Simulation summary

orthorhombic Sb3Te(021) surface (No. 63) by r²SCAN+rVV10 → vacuum work function 4.5 eV